At the hybrid DFT (HSE06) level, intermetallic Ta2Li (space group P21/m) (at 20 GPa) (remark: without LO-TO splitting) shows a highest zone-center phonon frequency of 561 cm-1.

At the DFT (PBEsol) level, intermetallic ZrGa2 (space group Cmcm) (remark: without LO-TO splitting) shows a highest zone-center phonon frequency of 252 cm-1.

At the DFT (PBEsol) level, intermetallic MgZr2Pd3 (space group P4/mmm) (remark: without LO-TO splitting) shows a highest zone-center phonon frequency of 270 cm-1.

At the hybrid DFT (HSE06) level, intermetallic Ir3Zn (space group P-6m2) (remark: without LO-TO splitting) shows a highest zone-center phonon frequency of 235 cm-1.